Simulation summary

SrAgTeF [P4/nmm] | r²SCAN+rVV10 | B0: 55 GPa